First-principles data

| Formula | Space group | Case | Theory | Remark | Result |
|---|---|---|---|---|---|
| α′-Ag3In | Pm-3m, #221 | Cr-on-Ag substitution, site fraction 1/24 | GGA-PBEsol | - | spin polarisation near the Fermi level 2.04 %; largest spin moment on one atom 3.679 μB |
| trigonal BaIrSbO6 | P312, #149 | neutral H in an interstitial position, 27 atoms per supercell | GGA-PBEsol | - | net spin moment of the cell 5 μB; largest spin moment on one atom 0.825 μB |
| monoclinic NbVCo2Ge2 | Pm, #6 | neutral Nb antisite on the vanadium site (site 2 of 4), 48 atoms per supercell | HSE | - | calculated widest gap near the Fermi level 1.586 eV; calculated gap between filled and empty levels 1.586 eV |
| tetragonal ZrAu | P4/mmm, #123 | - | LDA | - | density of states within about 0.2 eV of the Fermi level 1.110 states/eV per atom; mean Fermi velocity 5.116 10⁵ m/s |
| orthorhombic Cs4K3RbHg4Te4 | P222, #16 | - | HSE | - | energy of mixing from CsRbHgTe and CsKHgTe in the P4222 structure 3.783 meV/atom |
| La3FeAl2O9 | P-3m1 | neutral La vacancy (site 1 of 2), 45-atom cell | HSE | - | calculated gap between filled and empty levels 2.570 eV; net spin moment of the cell 6 μB; largest spin moment on one atom 1.882 μB |
| cubic perovskite strontium ferrate(IV) | Pm-3m, #221 | Zr-on-Sr substitution, 25% Zr doping | r²SCAN | - | density of states within about 0.4 eV of the Fermi level 0.179 states/eV per atom; spin polarisation near the Fermi level 38.79 %; net spin moment of the cell 17.98 μB; largest spin moment on one atom 3.663 μB |
| monoclinic Ti3InN(100) surface | C2/m, #12 | 13.3 Å thin film | r²SCAN | - | mean distance to the nearest neighbour 2.212 Å; distance between the film's outermost nuclei 11.39 Å; shortest distance between two atoms 1.986 Å |
| double perovskite Ba2CoReO6 | - | Cd-on-Co substitution, site fraction 1/4 | GGA-PBEsol | not the ground state | net spin moment of the cell 7 μB; largest spin moment on one atom 2.312 μB |
| MgMn2Rh3 | P4/mmm | - | r²SCAN+rVV10 | - | calculated band gap 0.0 eV |
| monoclinic Y2ScAlO6 | C2/m, #12 | Cl-on-O substitution (3-fold site), site fraction 1/36 | PBEsol0 | - | calculated widest gap near the Fermi level 4.598 eV; calculated gap between filled and empty levels 1.949 eV; net spin moment of the cell 1 μB; largest spin moment on one atom 0.099 μB |
| orthorhombic MnCo(100) surface | Pmma, #51 | 7.8 Å thin film | PBEsol+DMFT | - | largest lasting moment of a d shell in the paramagnet 1.617 μB; largest instantaneous moment of a d shell 2.616 μB; mass enhancement of the quasiparticles 2.160 |